Computed values

zinc-blende BiGa, (1 1 0) face, 11.2 Å thick film; PBEsol; WF 4.1 eV
orthorhombic Mn2FeGe (manganese iron germanide) (Ama2, no. 40), (1 0 0) face, 4.2 Å thick film; LDA; WF 4.2 eV
orthorhombic TiNbGe2 (titanium niobium germanide) (Cmmm, no. 65), (1 0 0) face, 5.4 Å thick film; PBEsol; WF 4.2 eV
CuClBr (Cm), sheet, 1 layer; LDA (remark: doubtful); WF 6.5 eV
hexagonal IrCuAl2 intermetallic (P6_3mc, no. 186), (10-10) face, 7.2 Å thick film; revPBE; WF 3.8 eV
monoclinic Zr6CN5 (C2/m, no. 12), (1 0 0) face, 9.8 Å thick film; PBE; WF 2.6 eV
NaTl-type CdLi, (1 1 1) face, 11.5 Å thick film; rSCAN; WF 3.9 eV
Zr2Ti3N5 (C2/m), (100) surface, 18.0 Å film; PBE; WF 3.6 eV
tetragonal TaAs (tantalum arsenide) (I4_1md, no. 109), (1 0 0) face, 6.9 Å thick film; PBE; WF 4.8 eV
orthorhombic ZrP2 (zirconium phosphide) (Pnma, no. 62), (0 1 0) face, 7.0 Å thick film; LDA; WF 4.7 eV
SnP3 (R-3m), (10-11) surface, 5.4 Å film; r2SCAN; WF 4.1 eV
PdNiGe (P4/nmm), (100) surface, 5.4 Å film; r2SCAN; WF 4.6 eV
VSnSe4 (vanadium tin selenide), sheet; PBE; WF 5.4 eV
orthorhombic MnFe3 intermetallic (Cmmm, no. 65), (0 1 0) face, 5.9 Å thick film; PW91 (remark: doubtful); WF 4.7 eV
tetragonal AuTlSe2 (gold thallium selenide) (I-4m2, no. 119), (1 0 0) face, 9.2 Å thick film; r2SCAN; WF 4.7 eV
trigonal AuCuSn2 intermetallic (P312, no. 149), (11-20) face, 7.3 Å thick film; LDA; WF 4.5 eV
tetragonal WSi2 (I4/mmm, no. 139), (0 0 1) face, 11.7 Å thick film; PBEsol; WF 4.5 eV; vs lab value: WSi2 (I4/mmm): work function 4.62 eV
FeB-type TiSi (Pnma, no. 62), (0 0 1) face, 9.9 Å thick film; rev-vdW-DF2; WF 4.3 eV
RuP (ruthenium phosphide), (100) film, approximately 8 Å thick, with As on the outermost P sites; PBEsol; WF 4.7 eV
RuNi (P4/mmm), (101) surface, 4.2 Å film; BLYP; WF 4.5 eV
orthorhombic Pd2InAs (palladium indium arsenide) (Pmn2_1, no. 31), (1 0 0) face, 5.3 Å thick film; r2SCAN; WF 4.5 eV
Hf4NbC5 (I4/mmm), (110) surface, 4.6 Å film; r2SCAN; WF 3.0 eV
Ba2PdO3 (barium palladium oxide), (100) film, approximately 10 Å thick, with Sr on the outermost Ba sites; PBE; WF 2.8 eV
tetragonal HfTi3 intermetallic (P4/mmm, no. 123), (1 1 0) face, 10.6 Å thick film; PBE; WF 4.0 eV